compound & symmetry & case & functional & energy relative to the unstrained structure [meV per atom] & mean in-plane stress σ∥ (positive = tensile) [GPa] \\
\hline
GaInO3 & Cm, monoclinic & +3% biaxial strain in (100), no Poisson relaxation & PBE & 21.17 & 8.663 \\
spinel magnesium orthosilicate & - & -2% (001) biaxial strain & rigid-ion Morse (force field) & 8.319 & -7.174 \\